Crystal & Space group & Case & Functional & Remark & Result \\
\hline
Cu2Sb-type MnAlGe & P4/nmm & (001) surface, 17.5 Å film & DFT (PBEsol) & - & work function φ 4.65 eV \\
rhombohedral MoS2 & - & sheet, 3-layer stack & r2SCAN+D3(BJ) & - & average nearest-neighbor distance ⟨dNN⟩ 2.401 Å; vertical distance between the top and bottom atoms 15.44 Å; average interlayer spacing 6.163 Å \\
rock-salt FRb & - & (001) surface plane, 14.0-Å-thick slab & PBEsol+D3(BJ) & - & ionization energy 5.42 eV \\
W2Re & Fmmm & (001) surface, 13.3 Å film & DFT (PBE) & - & DOS near EF (about ±0.2 eV) 0.926 states/eV per atom \\
AgSe2Tl & R3m & (11-20) surface plane, 4.3-Å-thick slab & DFT (PBEsol) & - & specific surface energy 0.21 J/m² \\
Ba2OS & P3m1 & (11-20) surface plane, 6.9-Å-thick slab & DFT-LDA & - & E_vac − E_CBM 2.08 eV \\
4H-CSi & - & (10-10) surface plane, H-passivated thin film, t = 8.0 Å & MS2 & doubtful: it includes the strain energy of another functional's geometry & surface energy γ relative to the bulk crystal and gas-phase H2 -0.136 J/m² \\
InGaAl2N4 & P-42m & neutral N interstitial, 32-atom cell & DFT-LDA & - & maximum host-atom displacement Δr_max 0.654 Å \\
MgSnAs2 & R3m & (11-20) surface, 4.3 Å film & DFT (PBEsol) & - & average nearest-neighbor distance ⟨dNN⟩ 2.532 Å; distance between the top and bottom atomic planes of the slab 3.009 Å; shortest interatomic distance d_min 2.506 Å \\
SnPtS2Se2 & P3m1 & Ga substituting for Sn, 1 in 4 & r2SCAN+D3(BJ) & - & a-axis length 3.678 Å; c-axis length 10.93 Å; mean dopant–neighbour distance over the 6 closest atoms 2.542 Å; volume change per atom -5.042 % \\
IrO4W & Cmmm & (010) surface plane, 13.4-Å-thick slab & DFT (PBEsol) & - & average nearest-neighbor distance ⟨dNN⟩ 1.958 Å; distance between the top and bottom atomic planes of the slab 12.52 Å; shortest interatomic distance d_min 1.910 Å \\
O3SnZn & C2/m & (100) surface plane, 10.4-Å-thick slab & MS2 & - & E_vac − E_CBM 5.15 eV \\
ordered HfTa1.5Nb0.5N3 & P-6m2 & neutral point defect Ta_Hf, relative to the pure elements, supercell of 48 atoms & DFT (PBEsol) & doubtful & defect formation enthalpy ΔHf 1.14 eV \\
ordered AlAs0.2Sb0.5P0.3 & Pm & - & DFT (PBEsol) & - & direction-averaged hole mass mh (harmonic mean) 0.264 m0; mixing energy relative to Al5AsSb4 and Al5AsP4 in the R3m structure 28.57 meV/atom \\
HfTiV2O8 & P1 & - & SCAN & - & net magnetic moment μ 0.17 Bohr magnetons per atom \\
BaTe & - & (110) film, with a thickness of about 10 Å & DFT (PBEsol) & - & a-axis length 4.917 Å; cell parameter along the b axis 6.954 Å; average nearest-neighbor distance ⟨dNN⟩ 3.353 Å; vertical distance between the top and bottom atoms 7.330 Å \\